| crystal | symmetry | system | theory | remark | result |
|---|---|---|---|---|---|
| isomerization of the cyclic adsorbate cyclo[C(C)CCCCHCH]* to ring-opened CC(C)CHCHCC* on Ru(10-15) | - | - | r2SCAN+rVV10//rev-vdW-DF2 | the same calculation in rev-vdW-DF2 missed its lab check | activation energy from the adsorbed reactant 0.88 eV |
| α-quartz SiO2 | P3221 | Se on O's site, charge 0 | r²SCAN | - | mean Bader charge on 2 Si atoms at 2.2 Å from the defect centre 3.06 e; Bader effective charge of an individual O atom at a distance of 2.9 Å from the defect center -1.62 e; Bader effective charge of an individual O atom at a distance of 3.0 Å from the defect center -1.62 e; mean Bader charge on 4 O atoms at 3.1 Å from the defect centre -1.62 e; mean Bader charge on 3 O atoms at 3.2 Å from the defect centre -1.62 e; Bader effective charge of an individual Si atom at a distance of 3.2 Å from the defect center 3.23 e |
| MoOCl(a) → MoO(a) + Cl(a) on the Si-terminated (110) face of Mo5Si3 | - | - | RPBE//rev-vdW-DF2 | no saddle, and the path may rise further | activation energy along the proposed path, from the adsorbed reactant 0.14 eV |
| InGaZnO4 | P2/m, monoclinic | platinum on the gallium site (Pt_Ga), Ga and Zn ordered in rows, charge +2, spin 1/2, about C1 symmetry, nucleus: Ga with 5 O at 1.85 to 2.17 Å, 3.42 Å from the atom with the most spin | r2SCAN on HSE06 geometries | the isotropic part lacks core polarization; in a test radical the isotropic part was over 25% off the all-electron value | gallium-69 contact hyperfine constant 25.0 MHz; b(⁶⁹Ga) (axial hf term, A∥ = a + 2b) 5.76 MHz |